| Crystal | Space group | System | measured | Theory | Remark | Magnetic moment [μB/atom] |
|---|---|---|---|---|---|---|
| Rh₃Mn₂Sb (101̄0) | P3̄m1 | 3.8 Å thick | - | DFT-r2SCAN | - | 1.63 |
| Mn2TiSe4 | Cm | (010) surface, 5.2 Å film | - | HISS | doubtful: the cells may be in different spin or electronic states, so their differences needn't come from the stated change | 1.33 |
| Al₅Cu₃NiCo | P4mm | - | - | r²SCAN+rVV10 | - | 0.07 |
| Co3Ni2 | R-3m | - | Co0.6Ni0.4 (alloy, Fm-3m): saturation moment per atom 1.33 μB | DFT-PBEsol | - | 1.22 |
| VSnS4 | P2/c | sheet, 1 layer | - | DFT (LDA) | - | 0.16 |
| NiPd₂VGe₂ (001) | P4̄m2 | 13.3 Å thick | - | DFT-r2SCAN | - | 0.45 |
| CoMo₂Ti₃ | P4/mmm | - | - | optB88-vdW | - | 0.04 |
| Co₂Cr₂C | C2/m | - | - | DFT-PBEsol | doubtful | 0.49 |
| Bi₂MgEu | Fmmm | - | - | DFT-r2SCAN | - | 1.73 |
| VSi₂O₆ (001) | C2/c | 7.5 Å thick | - | HSE12s | - | 0.11 |
| VTl₂AgCl₆ | - | slab model of the (101̄0) surface, approximately 12 Å thick, indexed in the ordered unit cell, with Br on the outermost Cl sites | - | HISS | - | 0.20 |
| TiMnSe4 | C2/m | sheet, 1 layer | - | DFT-HSE06 | - | 0.53 |
| KNa2NiO2 | I4/mmm | - | - | DFT-PBEsol | - | 0.17 |
| Fe5PtPd4 | P4/mmm | (110) surface, 7.6 Å film | - | DFT-HSE06 | doubtful: the run may have ended in a false, metastable or unconverged electronic or spin state | 1.85 |
| PdCo | - | slab model of the (0001) surface, film thickness ~8 Å, {111}-oriented with respect to the parent cubic axes | - | DFT-HSE06 | doubtful: the run may have ended in a false, metastable or unconverged electronic or spin state | 1.19 |
| ULi₂Br₆ | P3̄1c | isolated sheet, 1 monolayer | - | HSE06+D3(BJ) | not the ground state | 0.22 |